Simulation summary

| formula | symmetry | system | theory | remark | result |
|---|---|---|---|---|---|
| Pd9ZnZr2 | P4/mmm | Ta_Zr, 1 of 4 replaced | PBEsol | - | substitution energy 1.09 eV |
| fluorite-type Al2Pt | Fm-3m | W_Pt, 1 of 8 replaced | PET-OMat-S (machine-learned potential) | - | substitution energy 4.63 eV |
| CaSe8Y6 | Fm-3m | S_Se (5-fold site), 12.5% S substitution | r2SCAN | - | density of states within about 0.4 eV of the Fermi level 0.256 states/eV per atom |
| (100) GeHgRb2Se4 surface | I-4 | d_slab = 11.6 Å | LDA | - | ionization energy 5.42 eV |
| Mg3Y | Pm-3m | V_Y^{0}, 32-atom simulation cell | r2SCAN | doubtful | density of states within about 0.4 eV of the Fermi level 0.727 states/eV per atom |
| Ni5Rh4 | I4/mmm | - | PBEsol+DMFT | - | largest lasting moment of a d shell in the paramagnet 0.277 μB; largest instantaneous moment of a d shell 1.281 μB; mass enhancement of the quasiparticles 1.716 |
| Al2Cu | - | (010) slab, thickness ≈ 8 Å, indexed as {110} in the underlying cubic cell, Ni substituted for the outermost Cu | r2SCAN | - | work function 4.05 eV |
| Ag3Al4InLa2 | P-4m2 | Au_Ag (5-fold site), 1 of 12 replaced | PBEsol | - | density of states within about 0.4 eV of the Fermi level 0.467 states/eV per atom |
| NbNi | Pmma | - | PET-OMat-S (machine-learned potential) | - | volume 14.4 Å³/atom |
| Sr4P2ClBr | P2/m | - | PBEsol | - | energy of formation -1.67 eV/atom |
| F6SrTi | - | (110) slab, thickness: approx. 9 Å, indexing: ordered cell | HISS | - | calculated band gap 6.26 eV |
| (110) PdRhY2 surface | Fm-3m | d_slab = 7.3 Å | mBEEF | doubtful: it includes the strain energy of another functional's geometry | surface energy 1.17 J/m2 |
| (010) HgS3Te2Zn4 surface | Cm | d_slab = 4.1 Å | HISS | - | calculated band gap 3.51 eV |
| Ca2Pd | P-62m | - | PBEsol | - | bulk modulus 42 GPa |
| CCr2Ga MAX phase | - | Y_Cr, 1 of 16 replaced | PBEsol | doubtful | substitution energy 1.18 eV |
| TaNb4CN4 | I4mm | - | PBEsol+DMFT | - | largest lasting moment of a d shell in the paramagnet 0.092 μB; largest instantaneous moment of a d shell 1.626 μB; mass enhancement of the quasiparticles 1.076 |
| B2NP | Pmc21 | (110) surface, 10.0 Å film | HSE12 | - | calculated smallest direct gap 2.448 eV |
| B4PAs2Sb | Pmm2 | N substituting for P, 1 in 8 | r2SCAN | - | substitution energy 2.60 eV |
| Cd5Zn2Se3Te4 | R3m | Sb substituting for Se (site 2 of 3), 1 in 9 | LDA | - | calculated gap between filled and empty levels 0.000 eV |
| Mn5Ga6 | Immm | (001) surface, 17.7 Å film | HSE12 | - | calculated band gap 0.00 eV |
| CoLa4Sb2 | Cmmm | - | SevenNet-0 (machine-learned potential) | doubtful: it relaxed to a cell whose proportions differ from the given one's by over 8% | shear modulus (Hill average) 12.56 GPa; Young's modulus (Hill average) 35.16 GPa; highest zone-centre vibration of the computed cell 162.0 cm⁻¹; Poisson's ratio (Hill average) 0.400; longitudinal speed of sound in a polycrystal 3.336 km/s; transverse speed of sound in a polycrystal 1.361 km/s |
| CuFeSe2 | P-42m | V_Cu^{0} (6-fold site), 32-atom simulation cell, with respect to the elemental phases | PET-OMat-S (machine-learned potential) | - | defect formation energy 0.49 eV |
| CLa6N2 | P-1 | - | PBEsol | without LO-TO splitting | top optical phonon 378 cm-1 |
| AsCsNa4PRb | C2 | - | rMS-RPBEl | - | hole mass (harmonic mean over directions) 1.221 m_e |